| crystal | symmetry | theory | net moment per magnetic atom from an unconstrained noncollinear calculation [Bohr magnetons] |
|---|---|---|---|
| Bi3FeO6 | Cmc2_1, No. 36 | r2SCAN+U | 0.00 |